DFT results

ωB97M-V/C-PCM//B3LYP-D4 gives the aqueous cleavage of the Sn-O bond of Sn(CH3)(OH)2-OSn(OH)2CH3 (a cluster model of a tin-oxo resist) by HF2⁻ (3 further explicit waters, etchant at 1 mol/L, a path on which the metal first binds the new group) (remark: this method missed its lab check; includes the metal's uptake of water; the metal may hold too few waters; forms with a further bridge, which can be much lower, were left out) a ΔG‡ of TS4 (Sn–O bond scission) measured from the separated reactants at 25 °C of -30.6 kJ/mol and a free energy of the product complex with respect to the isolated reactants at 25 °C of -51.8 kJ/mol.

B2GP-PLYP-D3(BJ)//ωB97X-D3(BJ) gives Br atom loss from gaseous GaOBr to form GaO (remark: not checked against measurements) a BDE(0 K) of 3.39 eV.

ωB97M-V/C-PCM//B3LYP-D4 gives silicon–oxygen bond rupture in a cluster model of P2O5–SiO2 glass, SiF3-OPO(OH)2, on reaction with the OH⁻ anion in aqueous media (3 extra explicit H2O, [etchant] = 1 M, associative pathway) (remark: this method missed its lab check) a ΔG of the reactant complex vs. separated reactants (25 °C) of -95.7 kJ/mol, a Gibbs free energy difference ΔG at 25 °C of transition state 1 (Si-O formation accompanied by H transfer) with respect to the sum of the isolated reactants of -87.2 kJ/mol, a ΔG of the adduct intermediate with respect to the separate reactants at 25 °C of -138.6 kJ/mol, a Gibbs energy of the Si–O cleavage transition state (TS2) at 25 °C measured from the reactants at infinite separation of -110.5 kJ/mol and a free energy of the product complex with respect to the isolated reactants at 25 °C of -136.5 kJ/mol.

r²SCAN+rVV10 predicts that a full inhibitor layer of butyltrihydroxysilane (bound by Si(nBu)(OH)3 + H* → SiC4H11O2* + H2O) on amorphous SiO2 with 4.1 OH per nm² (1.45 nm² cell, 2.8 molecules per nm²) (remark: one patch of a glass that a learned potential made; the slab has a lower form) has a widest opening diameter with the most weakly bound molecule removed of 3.5 angstrom, a vdW surface coverage fraction of 0.89, a diameter of the largest gap in the layer of 2.5 angstrom and an average adsorbate height above the surface (to the top atom of each molecule) of 4.8 angstrom.

HSE06 on r²SCAN+rVV10 geometries gives ZrO2:Mg (Pca2₁, 9.38% cation-site substitution, 4.69% of O sites vacant for charge balance) (stress-free, single Zr29Mg3O61 special quasirandom structure, lowest-barrier path found without constraints for polarization reversal in 32 formula units) (remark: a more distorted form of the stress-free polar phase is lower) a theoretical E_gap (at the transition state) of 5.08 eV.

B2GP-PLYP-D3(BJ)//ωB97X-D3(BJ) gives gaseous OF (name: oxygen monofluoride) an adiabatic IE of 12.68 eV and an EA_ad of 2.21 eV.

HSE gives a substitutional Mg impurity at the Mo site in 3R-MoS2 (R3m) (remark: a lower state may be missing) a no-phonon line energy for hole trapping by the defect in charge state -2 of 0.72 eV, a reorganisation energy λ for hole capture by a centre of charge -2 of 0.02 eV, a peak emission energy Eem for hole capture at charge -2 (if radiative) of 0.70 eV and a free-to-bound emission linewidth at 300 K (hole capture in charge state -2) of 0.07 eV.

TASK predicts that a single nitrogen vacancy near the interface of fully strained Al0.25Ga0.75N on (0001)-oriented GaN (6.1 Å into the Al0.25Ga0.75N from interface 1, the Ga-face (0001) of GaN against Al0.25Ga0.75N, site bonded to 1 Al + 3 Ga) (remark: one site in one model; a metastable level in HSE06; the same calculation in HSE06 missed its lab check) has a thermodynamic charge transition level ε(+3/+2) referenced to the GaN valence band maximum of 0.06 eV.